DFT results

CH3C(CH2)C(CH3)CHO adsorbed on Ru(10-15) by rev-vdW-DF2 => net atoms-in-molecules (AIM) charge of the adsorbate -0.61 e, ΔΦ upon adsorption (1 adsorbate per 1.35 nm²) -0.31 eV, harmonic ν_max of the adsorbate 3085 cm-1
CH₂C(O)CHC adsorbed on the Mo(110) surface by rev-vdW-DF2 => net atoms-in-molecules (AIM) charge of the adsorbate -1.86 e, ΔΦ upon adsorption (1 adsorbate per 1.12 nm²) -0.32 eV, harmonic ν_max of the adsorbate 3067 cm-1